Calculations on the (110) V3Mo surface (Fm-3m, no. 225) (8.5 Å film) with r²SCAN yield a ⟨d_NN⟩ of 2.512 Å, a slab thickness between the outermost nuclei of 6.253 Å and a minimum distance between any two atoms of 2.474 Å.
Calculations on Ni2MoGe3 (Pmc2_1, no. 26) with GGA-PBEsol yield a near-Fermi-level density of states (DOS, window half-width ≈ 0.4 eV) of 0.314 states/eV per atom, a G_VRH of 92.06 GPa, a Hill Young's modulus E_H of 234.6 GPa, a VRH Poisson's ratio of 0.274, a longitudinal sound velocity v_l (polycrystalline) of 5.853 km s⁻¹ and a polycrystalline transverse sound velocity of 3.265 km s⁻¹.
Calculations on the (100) surface of Ag2HgSiSe4 (I-42m) (5.8 Å film) with HSE06 yield a surface energy σ of 0.3 J/m².
Calculations on the Sb_Se defect (site 3 of 4) in wurtz-kesterite Li2ZnGeSe4 (1 in 16) with mTASK yield a M_tot per cell of 1 μB and a largest on-site spin moment of 0.370 μB.
With OFR2, we obtain for WMo2NbC4 (Imm2) a near-Fermi-level density of states (DOS, window half-width ≈ 0.4 eV) of 0.418 states/eV per atom.
Calculations on Zr4NbC5 (R-3m, no. 166) with r²SCAN yield a near-Fermi-level density of states (DOS, window half-width ≈ 0.4 eV) of 0.216 states/eV per atom.
Calculations on orthorhombic CsPbBr3 (Pnma) with r²SCAN yield a m_e* of 0.67 m₀.
Calculations on the (100) surface of Cs2PbCl2At2 (I4/mmm) (14.1 Å film) with LDA yield a VBM depth below vacuum of 5.3 eV.
With HSE06, we obtain for Y3Pt2AuZn3 (P31m, no. 157) a near-Fermi-level density of states (DOS, window half-width ≈ 0.4 eV) of 0.556 states/eV per atom.
Calculations on the (010) surface of AgSbSe (Pnma) (4.3 Å film) with MS-B86bl (remark: doubtful: it includes the strain energy of another functional's geometry) yield a surface energy σ of 0.2 J/m².
Calculations on the (110) surface of TiMnCoGe (F-43m) (6.1 Å film) with GGA-PBEsol yield a largest on-site spin moment of 2.634 μB.
With r²SCAN+D3(BJ), we obtain for Sn substituting for Hf in HfZr2S6 (R-3) (1 in 4) a substitutional energy of 4.5 eV.
With GGA-PBEsol, we obtain for the Rh_Co defect (site 5 of 6) in Ru3Co6Cu5 (P3m1, no. 156) (5.56% Rh) (remark: doubtful) a near-Fermi-level density of states (DOS, window half-width ≈ 0.4 eV) of 0.965 states/eV per atom, a spin polarization ratio near the Fermi energy of -23.08 % and a largest on-site spin moment of 1.655 μB.
With r²SCAN, we obtain for the (110) V4Ru3Co surface (P4/mmm, no. 123) (8.4 Å film) (remark: doubtful) a calculated band gap E_g of 0.0 eV.
With HSE06+D3(BJ), we obtain for the P_O defect (2-fold site) in KN2O2SF5 (P2_1/m, no. 11) (1 in 8) a calculated maximum bandgap in the neighbourhood of the Fermi energy of 2.513 eV, a calculated energy separation between the highest filled and lowest empty states of 2.513 eV, a M_tot per cell of 1 μB and a largest on-site spin moment of 0.265 μB.
With HSE06+D3, we obtain for H4NI (P4/nmm) a volume per atom of 14 Å3/atom.
Calculations on the (0001) Co3Al4 surface (R-3m, no. 166) (12.8 Å film) with GGA-PBEsol yield a near-Fermi-level density of states (DOS, window half-width ≈ 0.2 eV) of 0.679 states/eV per atom.
With LDA, we obtain for the (10-10) NiCu5 surface (P-3m1, no. 164) (4.3 Å film) (remark: doubtful: it includes the strain energy of another functional's geometry) a surface energy σ of 2.6 J/m².
Calculations on Nb8CuNi3Al12 (R-3m) with GGA-PBEsol yield a volume per atom of 15 Å3/atom.
Calculations on BaCaZnSb2 (Cmc2_1, no. 36) with DD-r²SCANH yield a calculated maximum bandgap in the neighbourhood of the Fermi energy of 0.745 eV and a calculated energy separation between the highest filled and lowest empty states of 0.745 eV.
Calculations on the Ta_Y defect in YPdZn4 (F-43m, no. 216) (1 in 4) with LDA (remark: doubtful: it includes the strain energy of another functional's geometry) yield a substitutional energy of 2.0 eV.
Calculations on the (100) Hf2BN surface (Cmcm, no. 63) (8.3 Å film) with r²SCAN+SOC yield a vacuum work function of 3.9 eV.
Calculations on the Sn_Mg defect in MgZrRuRh (P4mm, no. 99) (1 in 8) with r²SCAN yield a substitutional energy of -0.9 eV.
With HSE06, we obtain for Hf5Ru4Zn (P4/mmm, no. 123) a calculated band gap E_g of 0.0 eV.